Calculated properties

When an O vacancy with added H near the interface of amorphous SiO2 on amorphous InGaZnO4 (model 2) (5.7 Å into the amorphous SiO2 from interface 2) is calculated with HSE (remark: one site in one model; the passivant doesn't stay bonded at the defect; its depth differs with its charge; not checked against measurements), the binding energy (positive if bound) relative to interstitial H 5.0 Å into the amorphous SiO2 (Fermi level at the VBM of amorphous InGaZnO4) is 0.35 eV.